LaZn2GaGe [Imm2]; r²SCAN; real permittivity ε′ at 633 nm: 0.73; imaginary part of the relative permittivity at 633 nm: 24
Cs2TcO4 [Pnma]; r²SCAN; maximum integrated spin magnetization within an atomic sphere: 0.40 Bohr magnetons; ΔE (lowest non-altermagnetic order minus lowest altermagnetic order): -0.5 meV per magnetic atom
HfNi4Al3 [R-3m]; r²SCAN; mean net atomic charge of Hf from Bader analysis: 1.53 e; mean net atomic charge of Ni from Bader analysis: -1.63 e; mean net atomic charge of Al from Bader analysis: 1.66 e
Tl2BaP4O12 [I-4]; HSE; theoretical E_g^dir: 5.97 eV; theoretical band gap including spin-orbit coupling: 5.26 eV; theoretical minimum direct band gap with spin-orbit coupling: 5.59 eV
CdTe [P42/mnm]; r2SCAN+rVV10; mass density: 5.47 g/cm³; vs measured: CdTe (F-43m): density = 5.85 g/cm³ (polycrystal, hot-pressed)
MgMnF4 [Cmmm]; r2SCAN+U; formation energy from the elements: -3.39 eV per atom
CsReBr4 [Pbca]; r2SCAN+rVV10; formation energy from the elements: -1.00 eV per atom; vs measured: Cs2Re2Br8 (phase not stated): formation enthalpy = -1171 kJ/mol, or -1.011 eV/atom (from heat of oxidation in aqueous bromate, solution calorimetry)
SrZnGe2 [Cmcm]; r²SCAN; electric field gradient (EFG) V_zz at strontium nuclei: -1.78 ×10²¹ V/m²; electric field gradient asymmetry η at the strontium nucleus: 0.45; absolute value of the nuclear quadrupole coupling constant of strontium: 13.1 MHz; highest Sr NQR frequency: 2.15 MHz; electric field gradient (EFG) V_zz at zinc nuclei: 1.87 ×10²¹ V/m²; electric field gradient asymmetry η at the zinc nucleus: 0.46